crystal  space group  theory  remark  result
GeGaSbSe  P3m1  rev-vdW-DF2  -  C44 15.99 GPa; Hill-averaged Poisson ratio 0.243
trigonal As2Li3Sc  P-3m1  PET-OMat-S (machine-learned potential)  -  C44 44.80 GPa; Hill-averaged Poisson ratio 0.189; polycrystalline longitudinal elastic wave velocity v_l 5.567 km/s; transverse wave speed c_T in a polycrystalline solid 3.447 km/s; Θ_D (elastic) 447.9 K
tetragonal In2Nb2NiPdZn2  P-4m2  MACE-MPA-0 (machine-learned potential)  doubtful: it relaxed to a cell whose proportions differ from the given one's by over 8%  C44 43.75 GPa; Hill-averaged Poisson ratio 0.351; polycrystalline longitudinal elastic wave velocity v_l 4.366 km/s; transverse wave speed c_T in a polycrystalline solid 2.091 km/s; Θ_D (elastic) 273.9 K
rhombohedral CGaZr2  R3m  PET-MAD-S 1.6 (machine-learned potential)  -  C44 69.76 GPa; Hill-averaged Poisson ratio 0.218; polycrystalline longitudinal elastic wave velocity v_l 6.005 km/s; transverse wave speed c_T in a polycrystalline solid 3.605 km/s; Θ_D (elastic) 461.3 K
Mg3RhCu2  P-3m1  PET-OMat-S (machine-learned potential)  -  C44 25.58 GPa; Hill-averaged Poisson ratio 0.345; polycrystalline longitudinal elastic wave velocity v_l 4.751 km/s; transverse wave speed c_T in a polycrystalline solid 2.310 km/s; Θ_D (elastic) 310.9 K
MgY2GeO6  R-3  PET-OMat-S (machine-learned potential)  -  C44 57.94 GPa; Hill-averaged Poisson ratio 0.266; polycrystalline longitudinal elastic wave velocity v_l 6.292 km/s; transverse wave speed c_T in a polycrystalline solid 3.551 km/s; Θ_D (elastic) 522.8 K
rhombohedral ordered HgS0.6Te0.4  R3m  Stillinger-Weber (force field)  -  C44 16.81 GPa; Hill-averaged Poisson ratio 0.359; polycrystalline longitudinal elastic wave velocity v_l 3.064 km/s; transverse wave speed c_T in a polycrystalline solid 1.436 km/s; Θ_D (elastic) 158.2 K
tetragonal NbPt  P4/mmm  MACE-MPA-0 (machine-learned potential)  -  C44 128.9 GPa; Hill-averaged Poisson ratio 0.305; polycrystalline longitudinal elastic wave velocity v_l 5.174 km/s; transverse wave speed c_T in a polycrystalline solid 2.740 km/s; Θ_D (elastic) 358.1 K
rhombohedral AuBaInPt  R3m  SevenNet-l3i5 (machine-learned potential)  -  C44 12.80 GPa; Hill-averaged Poisson ratio 0.356; polycrystalline longitudinal elastic wave velocity v_l 2.802 km/s; transverse wave speed c_T in a polycrystalline solid 1.326 km/s; Θ_D (elastic) 146.9 K
tetragonal CuPdSc  I4mm  PET-MAD-S 1.6 (machine-learned potential)  -  C44 50.49 GPa; Hill-averaged Poisson ratio 0.315
hexagonal GaRuZr  P-62m  PET-OMat-S (machine-learned potential)  -  C44 100.0 GPa; Hill-averaged Poisson ratio 0.322; polycrystalline longitudinal elastic wave velocity v_l 5.363 km/s; transverse wave speed c_T in a polycrystalline solid 2.748 km/s; Θ_D (elastic) 358.2 K
rhombohedral ordered Mg0.5Hg0.5S  R-3m  DFT-PBEsol  -  C44 -0.50 GPa
rhombohedral InNaTe2  R-3m  PET-OMat-S (machine-learned potential)  -  C44 14.92 GPa; Hill-averaged Poisson ratio 0.274; polycrystalline longitudinal elastic wave velocity v_l 3.036 km/s; transverse wave speed c_T in a polycrystalline solid 1.693 km/s; Θ_D (elastic) 178.2 K
Sn3Si5  P-43m  DFT (LDA)  -  C44 57.68 GPa; Hill-averaged Poisson ratio 0.233; empirically predicted hardness H_V 7.121 GPa; polycrystalline longitudinal elastic wave velocity v_l 5.634 km/s; transverse wave speed c_T in a polycrystalline solid 3.323 km/s; Θ_D (elastic) 379.3 K
TaMoC2  P-6  DFT-PBEsol  -  C44 123.1 GPa; Hill-averaged Poisson ratio 0.309; polycrystalline longitudinal elastic wave velocity v_l 6.545 km/s; transverse wave speed c_T in a polycrystalline solid 3.443 km/s; Θ_D (elastic) 510.9 K
rhombohedral As2Bi3GaIn4  R3m  PET-OMat-S (machine-learned potential)  -  C44 15.38 GPa; Hill-averaged Poisson ratio 0.298; polycrystalline longitudinal elastic wave velocity v_l 3.021 km/s; transverse wave speed c_T in a polycrystalline solid 1.619 km/s; Θ_D (elastic) 165.2 K